Calculated properties

Within r2SCAN, a thin (100)-oriented layer of FeIr2Rh (t_film ≈ 8 Å, surface ∥ parent {110}_tet, Ru replacing the outermost Fe) (remark: doubtful) is found to have a total magnetic moment per atom of 0.3 μB per atom.

Within r2SCAN+SOC, CsCl-type UAs (110) (7.3 Å slab) is found to have a total magnetic moment per atom of 1.5 μB per atom.

VBiO3 (100) in No. 62 (8.4 Å slab) was studied in HSE12, where its total magnetic moment per atom equals 0.4 μB per atom.

CoCu8 in No. 71 was studied in HSE06, where its total magnetic moment per atom equals 0.2 μB per atom.